We ran HSE06 on Cd3SeS2 in Imm2 (temperature: 300, grain: 20) and found that its lattice contribution to the thermal conductivity at 300 K, maximum over all directions (Boltzmann transport, HSE06) is 11.33 W/m-K, its isotropic average of κ_l at 300 K in the absence of isotopic disorder (HSE06 Boltzmann transport calculation) is 11.36 W/m-K, its four-phonon scattering rate normalized to the total rate for heat-carrying phonons at 300 K (BTE at the HSE06 level) is 26.8 %, its phonon mean free path at which the normalized cumulative κ_L reaches 0.5 (BTE with HSE06, T = 300 K) is 288.0 nm, its 300 K lattice thermal conductivity (LTC) along a from the Peierls–Boltzmann equation using HSE06 is 11.33 W/m-K and its bb component of the lattice thermal conductivity tensor at 300 K (BTE with HSE06 force constants) is 10.67 W/m-K.